Calculated properties

pristine RuO2(110), ordered monolayer of the amine C4H11N (R-NH2 → RNH2*, R = butyl), 5.1 molecules per nm², 2 per cell by optB88-vdW on rev-vdW-DF2 geometries (remark: not checked against measurements; r2SCAN+rVV10's magnetism here may be an artefact; noisy by about 0.05 eV) -> surface work function prior to functionalisation 5.75 eV
bare Ti(0001) substrate, ordered monolayer of the thiol C4H10S (R-SH → RS* + ½ H2, R = butyl), 5.39 molecules per nm², 2 per cell by r2SCAN+rVV10 on rev-vdW-DF2 geometries (remark: not checked against measurements; r2SCAN+rVV10's magnetism here may be an artefact) -> surface work function prior to functionalisation 4.63 eV
bare Ag(111) substrate, ordered monolayer of the phosphonic acid C6H7O3P (R-PO(OH)2 → RPO3H* + ½ H2, R = phenyl), 3.47 molecules per nm², 1 per cell by optB88-vdW on rev-vdW-DF2 geometries (remark: not checked against measurements; noisy by about 0.05 eV) -> surface work function prior to functionalisation 4.82 eV
bare Ta(110), ordered monolayer of the carboxylic acid C12H24O3 (R-COOH → RCOO* + ½ H2, R = 11-hydroxyundecyl), 4.35 molecules per nm², 1 per cell by r2SCAN+rVV10 on rev-vdW-DF2 geometries (remark: not checked against measurements) -> surface work function prior to functionalisation 5.01 eV
pristine NiAl(110), ordered monolayer of the carboxylic acid C7H6O2 (R-COOH → RCOO* + ½ H2, R = phenyl), 4.33 molecules per nm², 2 per cell by optB88-vdW on rev-vdW-DF2 geometries (remark: not checked against measurements; noisy by about 0.05 eV) -> surface work function prior to functionalisation 4.88 eV
bare Ir(111) substrate, ordered monolayer of the alcohol C18H38O (R-OH → RO* + ½ H2, R = octadecyl), 3.93 molecules per nm², 1 per cell by BEEF-vdW on rev-vdW-DF2 geometries (remark: not checked against measurements) -> surface work function prior to functionalisation 5.71 eV
bare Cu(110), ordered monolayer of the amine C10H6F17N (R-NH2 → RNH2*, R = 1H,1H,2H,2H-perfluorodecyl), 2.79 molecules per nm², 1 per cell by r2SCAN+rVV10 on rev-vdW-DF2 geometries (remark: not checked against measurements) -> surface work function prior to functionalisation 4.55 eV
bare Au(111) substrate, ordered monolayer of the thiol C11H22S (R-SH → RS* + ½ H2, R = undec-10-enyl), 5.49 molecules per nm², 2 per cell by rev-vdW-DF2 (remark: not checked against measurements; without the herringbone reconstruction) -> surface work function prior to functionalisation 5.47 eV
pristine ZrN(100), ordered monolayer of the carboxylic acid C13H26O2 (R-COOH → RCOO* + ½ H2, R = dodecyl), 3.18 molecules per nm², 1 per cell by optB88-vdW on rev-vdW-DF2 geometries (remark: not checked against measurements; noisy by about 0.05 eV) -> surface work function prior to functionalisation 2.70 eV
bare Pt(111), ordered monolayer of the alcohol C8H18O (R-OH → RO* + ½ H2, R = octyl), 5 molecules per nm², 1 per cell by optB88-vdW on rev-vdW-DF2 geometries (remark: not checked against measurements; noisy by about 0.05 eV) -> surface work function prior to functionalisation 5.99 eV
bare Rh(111) substrate, ordered monolayer of the alkyne C10H18 (R-C≡CH → RCC* + ½ H2, R = octyl), 5.36 molecules per nm², 1 per cell by optB88-vdW on rev-vdW-DF2 geometries (remark: not checked against measurements; noisy by about 0.05 eV) -> surface work function prior to functionalisation 5.46 eV
bare Mo(110), ordered monolayer of the carboxylic acid C8H8O2 (R-COOH → RCOO* + ½ H2, R = benzyl), 4.77 molecules per nm², 2 per cell by r2SCAN+rVV10 on rev-vdW-DF2 geometries (remark: not checked against measurements) -> surface work function prior to functionalisation 4.75 eV
pristine TiN(100), ordered monolayer of the thiol C11H22S (R-SH → RS* + ½ H2, R = undec-10-enyl), 3.2 molecules per nm², 2 per cell by optB88-vdW on rev-vdW-DF2 geometries (remark: not checked against measurements; noisy by about 0.05 eV) -> surface work function prior to functionalisation 3.19 eV
bare Al(111) substrate, ordered monolayer of the thiol C12H26S (R-SH → RS* + ½ H2, R = dodecyl), 3.63 molecules per nm², 1 per cell by optB88-vdW on rev-vdW-DF2 geometries (remark: not checked against measurements; noisy by about 0.05 eV) -> surface work function prior to functionalisation 4.23 eV
bare Co(0001), ordered monolayer of the phosphonic acid C10H6F17O3P (R-PO(OH)2 → RPO3H* + ½ H2, R = 1H,1H,2H,2H-perfluorodecyl), 3.81 molecules per nm², 2 per cell by rev-vdW-DF2 (remark: not checked against measurements) -> surface work function prior to functionalisation 5.23 eV
adsorbate-free θ-phase TaN(0001) with Ta as the top layer, ordered monolayer of the thiol C10H5F17S (R-SH → RS* + ½ H2, R = 1H,1H,2H,2H-perfluorodecyl), 3.36 molecules per nm², 1 per cell by optB88-vdW on rev-vdW-DF2 geometries (remark: not checked against measurements; noisy by about 0.05 eV) -> surface work function prior to functionalisation 5.26 eV